{"formula": "yttrium indium tin bromide (YInSnBr6)", "sg": "P312, #149", "case": "(11-20) slab, 11.1 Å slab", "xc": "PBEsol", "mean distance to the nearest neighbour [Å]": 2.775, "distance between the film's outermost nuclei [Å]": 10.06, "shortest distance between two atoms [Å]": 2.678}